First-principles data

* amorphous indium-zinc oxide (5:1 In:Zn), In atom (bonded to 5 O and 1 H; to 6 O without the defect; 2.06 Å from the defect) at an O vacancy with one H 3.4 Å away (charge -1; as H on metal; the missing O was bonded to 3 In and 1 Zn; the metals nearest to the vacant site are In at 1.7 Å, In at 2.0 Å, In at 2.4 Å, In at 2.5 Å and Zn at 3.7 Å): DFT (r2SCAN) (remark: not checked against measurements; a learned potential made the glass; the structure isn't a minimum in HSE06; it may ionize in a larger cell; metals trap two of the electrons, and in HSE06 such forms are almost never as stable as charge +1; without the cell's charged background, about 0.2 eV higher per unit of positive charge; with the core hole its sign may differ) In 1s binding energy shift without final-state effects, relative to the In average in the defect-free film 0.20 eV, In 1s BE shift (initial state only, same atom, defective minus pristine) 0.28 eV
* amorphous indium-gallium oxide (2:1 In:Ga), In atom (bonded to 5 O; to 6 O without the defect; 2.87 Å from the defect) at an O vacancy with one H 4.1 Å away (charge -1; as H on metal; the missing O was bonded to 1 In and 2 Ga; the metals nearest to the vacant site are In at 1.6 Å, In at 1.6 Å, In at 2.9 Å, In at 3.2 Å and Ga at 3.5 Å): DFT (r2SCAN) (remark: not checked against measurements; a learned potential made the glass; metals trap two of the electrons, and in HSE06 such forms are almost never as stable as charge +1; without the cell's charged background, about 0.2 eV higher per unit of positive charge; with the core hole its sign may differ) In 1s binding energy shift without final-state effects, relative to the In average in the defect-free film 0.81 eV, In 1s BE shift (initial state only, same atom, defective minus pristine) 0.22 eV
* amorphous indium-zinc oxide (2:1 In:Zn), In atom (with a share of the trapped electrons; neighbours O at 2.16, 2.16, 2.29 and 2.34 Å; nearest metal In at 3.08 Å; 2.77 Å from the defect) at interstitial H (charge -1; as a hydroxyl; nearest metals Zn at 2.3 Å, In at 2.5 Å, In at 2.7 Å, In at 2.8 Å and In at 2.9 Å): DFT (r2SCAN) (remark: not checked against measurements; a learned potential made the glass; it may ionize in a larger cell; metals trap two of the electrons, and in HSE06 such forms are almost never as stable as charge +1; without the cell's charged background, about 0.2 eV higher per unit of positive charge; with the core hole its sign may differ) In 1s binding energy shift without final-state effects, relative to the In average in the defect-free film 0.50 eV, In 1s BE shift (initial state only, same atom, defective minus pristine) 0.41 eV
* amorphous phase of In-Ga-Zn-O with 3:2:1 cation stoichiometry, In atom (bonded to 5 O; 3.50 Å from the defect) at an O vacancy (charge 0; the missing O was bonded to 3 In; nearest metals In at 1.9 Å, In at 1.9 Å, In at 2.5 Å, In at 3.0 Å and Ga at 3.4 Å): DFT (r2SCAN) (remark: not checked against measurements; a learned potential made the glass; with the core hole its sign may differ) In 1s binding energy shift without final-state effects, relative to the In average in the defect-free film -0.03 eV, In 1s BE shift (initial state only, same atom, defective minus pristine) 0.02 eV
* amorphous phase of In-Ga-Zn-O with 2:3:1 cation stoichiometry, In atom (bonded to 6 O; 3.86 Å from the defect) at interstitial H (charge +1; as a hydroxyl; nearest metals In at 2.5 Å, In at 2.6 Å, In at 2.8 Å, In at 2.9 Å and Ga at 3.1 Å): DFT (r2SCAN) (remark: not checked against measurements; a learned potential made the glass; without the cell's charged background, about 0.2 eV higher per unit of positive charge; with the core hole its sign may differ) In 1s binding energy shift without final-state effects, relative to the In average in the defect-free film 0.18 eV, In 1s BE shift (initial state only, same atom, defective minus pristine) 0.06 eV
* amorphous phase of In-Ga-Zn-O with 5:1:6 cation stoichiometry, In atom (bonded to 6 O; 3.77 Å from the defect) at an O vacancy (charge 0; the missing O was bonded to 1 In and 2 Zn; nearest metals In at 1.3 Å, Zn at 1.7 Å, Zn at 2.7 Å, Zn at 2.8 Å and Zn at 3.2 Å): DFT (r2SCAN) (remark: not checked against measurements; a learned potential made the glass; includes a lasting rearrangement of the glass; with the core hole its sign may differ) In 1s binding energy shift without final-state effects, relative to the In average in the defect-free film -0.38 eV, In 1s BE shift (initial state only, same atom, defective minus pristine) 0.00 eV
* amorphous InGaZnO4 (cooled at 3 K/ps), In atom (bonded to 6 O; 2.83 Å from the defect) at interstitial H (charge -1; as H on metal; nearest metals Ga at 1.8 Å, In at 1.9 Å, Ga at 2.6 Å, In at 2.8 Å and Zn at 3.5 Å): DFT (r2SCAN) (remark: not checked against measurements; a learned potential made the glass; usually not the lowest form at this charge; includes a lasting rearrangement of the glass; without the cell's charged background, about 0.2 eV higher per unit of positive charge; with the core hole its sign may differ) In 1s binding energy shift without final-state effects, relative to the In average in the defect-free film 0.49 eV, In 1s BE shift (initial state only, same atom, defective minus pristine) 0.16 eV
* amorphous phase of In-Ga-Zn-O with 4:1:1 cation stoichiometry, In atom (bonded to 5 O; to 6 O without the defect; 2.31 Å from the defect) at an O vacancy (charge 0; the missing O was bonded to 3 In and 2 Zn; nearest metals In at 1.5 Å, In at 2.3 Å, In at 2.4 Å, Zn at 2.4 Å and Zn at 2.5 Å): DFT (r2SCAN) (remark: not checked against measurements; a learned potential made the glass; with the core hole its sign may differ) In 1s binding energy shift without final-state effects, relative to the In average in the defect-free film 0.37 eV, In 1s BE shift (initial state only, same atom, defective minus pristine) 0.45 eV